Computed values

Within DFT-r2SCAN, interstitial Ni at the core of the 30° Shockley partial dislocation with P core atoms in indium monophosphide (InP) (F-43m) (Burgers vector 1/6⟨112⟩, line along ⟨110⟩, glide plane (111), core structure: glide set, with its core atoms paired along the line, one defect per 16.7 Å of line) (remark: not checked against measurements; includes the potential of a charged line, which depends on the cell) is found to have a Fermi level above the bulk VBM at which the defect at the core changes between charge states 0 and -1 of 0.69 eV.
Within DFT-r2SCAN, Mg_Si at the Si core of the Lomer edge dislocation in carborundum (SiC) (F-43m) (Burgers vector 1/2⟨110⟩, line along ⟨110⟩, glide plane (001), core structure: 5/7 ring, one defect per 12.3 Å of line) (remark: not checked against measurements; the crystal between the cell's cores is strongly sheared) is found to have a Fermi level above the bulk VBM at which the defect at the core changes between charge states 0 and -1 of 0.61 eV, a Fermi level above the bulk VBM at which the defect at the core changes between charge states -1 and -2 of 1.22 eV, a (+1/0) transition level above the bulk valence band maximum for the defect in bulk material of 0.21 eV, a (0/-1) transition level above the bulk valence band maximum for the defect in bulk material of 0.53 eV and a (-1/-2) transition level above the bulk valence band maximum for the defect in bulk material of 1.00 eV.